{"formula": "GaAs", "sg": "F4̄3m", "case": "Ga vacancy at the Ga core of the vacancy-type Frank partial dislocation, (111) stacking fault bounded by a 1/3⟨111⟩ partial running along ⟨110⟩, minimum-energy core found, linear defect density 1 per 16.0 Å", "xc": "HSE06 on r²SCAN geometries", "remark": "the same calculation in r2SCAN missed its lab check in Si; includes the potential of a charged line, which depends on the cell; may include the metastable core's own relaxation", "segregation energy to the dislocation with E_F at VBM + 0.1 eV, sign chosen so that positive means attraction [eV]": 2.69, "segregation energy to the dislocation with E_F at VBM + 1.22 eV, sign chosen so that positive means attraction [eV]": 1.85}
{"formula": "CdTe", "sg": "F4̄3m", "case": "sodium interstitial at the Cd-core 30-degree Shockley partial, Burgers vector 1/6⟨112⟩, line along ⟨110⟩, glide plane (111), core structure: glide set, unreconstructed, one defect per 18.5 Å of line", "xc": "r2SCAN", "remark": "this method missed its lab check in Si; includes the potential of a charged line, which depends on the cell", "segregation energy to the dislocation with E_F at VBM + 0.36 eV, sign chosen so that positive means attraction [eV]": -0.10, "segregation energy to the dislocation with E_F at VBM + 1.12 eV, sign chosen so that positive means attraction [eV]": 0.43}
{"formula": "ZnS", "sg": "F4̄3m", "case": "N substituting for S at the S core of a 30° Shockley partial, Burgers vector 1/6⟨112⟩, line along ⟨110⟩, glide plane (111), core structure: glide set, unreconstructed, one defect per 15.2 Å of line", "xc": "r2SCAN", "remark": "this method missed its lab check in Si; includes the potential of a charged line, which depends on the cell", "dislocation binding energy of the defect with charge -1, positive if attractive [eV]": -0.41}
{"formula": "Si", "sg": "Fd3̄m", "case": "Hf dopant on the Si lattice site at the Shockley partial with 90° between its line and Burgers vector, Burgers vector 1/6⟨112⟩, line along ⟨110⟩, glide plane (111), core structure: glide set, with the single-period reconstruction, one defect per 15.4 Å of line", "xc": "HSE06 on r²SCAN geometries", "remark": "the same calculation in r2SCAN missed its lab check", "segregation energy to the dislocation with E_F at VBM + 0.1 eV, sign chosen so that positive means attraction [eV]": 1.79, "segregation energy to the dislocation with E_F at VBM + 0.98 eV, sign chosen so that positive means attraction [eV]": 2.15}
{"formula": "SiC", "sg": "F4̄3m", "case": "N_Si at the Si core of the Lomer edge dislocation, Burgers vector 1/2⟨110⟩, line along ⟨110⟩, glide plane (001), core structure: 5/7 ring, one defect per 12.3 Å of line", "xc": "HSE06 on r²SCAN geometries", "remark": "the same calculation in r2SCAN missed its lab check in Si; the crystal between the cell's cores is strongly sheared", "segregation energy to the dislocation with E_F at VBM + 0.34 eV, sign chosen so that positive means attraction [eV]": 3.06, "segregation energy to the dislocation with E_F at VBM + 2.18 eV, sign chosen so that positive means attraction [eV]": 2.89}
{"formula": "GaN", "sg": "P63mc", "case": "interstitial H at the threading edge (a-type) dislocation, Burgers vector 1/3⟨11-20⟩, line along [0001], glide plane (1-100), core structure: 8 ring, one defect per 10.4 Å of line", "xc": "HSE06 on r²SCAN geometries", "remark": "the same calculation in r2SCAN missed its lab check in Si; the clean core has a lower form, which was corrected for; the core shifts or is rebuilt, so it depends on the defects' spacing", "segregation energy to the dislocation with E_F at VBM + 0.65 eV, sign chosen so that positive means attraction [eV]": 2.60, "segregation energy to the dislocation with E_F at VBM + 2.84 eV, sign chosen so that positive means attraction [eV]": 4.02}
{"formula": "InP", "sg": "F4̄3m", "case": "In-site Cd at the 90° P-core Shockley partial, Burgers vector 1/6⟨112⟩, line along ⟨110⟩, glide plane (111), core structure: glide set, with the double-period reconstruction, one defect per 16.7 Å of line", "xc": "r2SCAN", "remark": "this method missed its lab check in Si; includes the potential of a charged line, which depends on the cell", "segregation energy to the dislocation with E_F at VBM + 0.49 eV, sign chosen so that positive means attraction [eV]": 0.59, "segregation energy to the dislocation with E_F at VBM + 1.03 eV, sign chosen so that positive means attraction [eV]": 0.59}
{"formula": "GaSb", "sg": "F4̄3m", "case": "Sb-site Ge at the 30° Ga-core Shockley partial, Burgers vector 1/6⟨112⟩, line along ⟨110⟩, glide plane (111), core structure: glide set, with its core atoms paired along the line, one defect per 17.3 Å of line", "xc": "HSE06 on r²SCAN geometries", "remark": "the same calculation in r2SCAN missed its lab check in Si; only the best place tried, as it's hardly bound or is repelled; includes the potential of a charged line, which depends on the cell; an electronic state is unsure", "dislocation binding energy of the defect with charge -1, positive if attractive [eV]": -0.05}
{"formula": "AlN", "sg": "P63mc", "case": "C on Al's site at the threading edge (a-type) dislocation, Burgers vector 1/3⟨11-20⟩, line along [0001], glide plane (1-100), core structure: 4 ring, one defect per 10.0 Å of line", "xc": "r2SCAN", "remark": "this method missed its lab check in Si; the clean core has a lower form, which was corrected for; the core shifts or is rebuilt, so it depends on the defects' spacing", "segregation energy to the dislocation with E_F at VBM + 0.56 eV, sign chosen so that positive means attraction [eV]": 5.33, "segregation energy to the dislocation with E_F at VBM + 3.09 eV, sign chosen so that positive means attraction [eV]": 5.51}
{"formula": "Ag", "sg": "Fm-3m", "case": "Ga on Ag's site at the 1/2⟨110⟩ edge dislocation, Burgers vector 1/2⟨110⟩, line along ⟨112⟩, glide plane (111), one defect per 9.9 Å of line", "xc": "PBEsol", "remark": "the same calculation in r2SCAN missed its lab check", "defect–dislocation interaction energy, with attraction counted as positive [eV]": 0.13}
{"formula": "W", "sg": "Im-3m", "case": "Ga on W's site at the ⟨100⟩ edge dislocation, Burgers vector ⟨100⟩, line along ⟨011⟩, glide plane (011), one defect per 8.9 Å of line", "xc": "RPBE on PBEsol geometries", "remark": "the same calculation in r2SCAN missed its lab check", "defect–dislocation interaction energy, with attraction counted as positive [eV]": 1.60}
{"formula": "AlAs", "sg": "F4̄3m", "case": "zinc interstitial at the Al-core 30-degree Shockley partial, Burgers vector 1/6⟨112⟩, line along ⟨110⟩, glide plane (111), core structure: glide set, with its core atoms paired along the line, one defect per 16.1 Å of line", "xc": "HSE06 on r²SCAN geometries", "remark": "the same calculation in r2SCAN missed its lab check in Si; includes the potential of a charged line, which depends on the cell", "dislocation binding energy of the defect with charge +2, positive if attractive [eV]": 1.17}
{"formula": "ZnO", "sg": "P6₃mc", "case": "Al substituting for Zn at a mixed (a+c) threading dislocation, slip vector 1/3⟨11-23⟩, slip plane (11̄00), line sense [0001], minimum-energy core found, single defect in a cell 10.4 Å long along the line", "xc": "dielectric-dependent r²SCAN hybrid on r²SCAN geometries", "remark": "the same calculation in r2SCAN missed its lab check in Si; the core shifts or is rebuilt, so it depends on the defects' spacing; may not be converged with the cell's size", "dislocation binding energy of the defect with charge +1, positive if attractive [eV]": 0.51}
{"formula": "AlSb", "sg": "F-43m", "case": "C on Sb's site at the Sb core of the 30° Shockley partial, Burgers vector 1/6⟨112⟩, line along ⟨110⟩, glide plane (111), core structure: glide set, with its core atoms paired along the line, one defect per 17.5 Å of line", "xc": "r2SCAN", "remark": "this method missed its lab check in Si; includes the potential of a charged line, which depends on the cell", "segregation energy to the dislocation with E_F at VBM + 0.14 eV, sign chosen so that positive means attraction [eV]": 0.73, "segregation energy to the dislocation with E_F at VBM + 0.78 eV, sign chosen so that positive means attraction [eV]": 0.73}
{"formula": "Au", "sg": "Fm3̄m", "case": "interstitial hydrogen atom at the 1/2⟨110⟩ edge dislocation, dislocation with b = 1/2⟨110⟩ lying along ⟨112⟩ in the (111) slip plane, defect–image distance 10.0 Å along the line", "xc": "PBEsol", "remark": "the same calculation in r2SCAN missed its lab check in other metals", "defect–dislocation interaction energy, with attraction counted as positive [eV]": 0.20}
{"formula": "Ge", "sg": "Fd3̄m", "case": "Ni dopant on the Ge lattice site at the Shockley partial with 90° between its line and Burgers vector, Burgers vector 1/6⟨112⟩, line along ⟨110⟩, glide plane (111), core structure: glide set, with the single-period reconstruction, one defect per 16.1 Å of line", "xc": "dielectric-dependent r²SCAN hybrid on r²SCAN geometries", "remark": "the same calculation in r2SCAN missed its lab check in Si; the clean core has a lower form, which was corrected for; an electronic state is unsure", "dislocation binding energy of the defect with charge -1, positive if attractive [eV]": 1.10}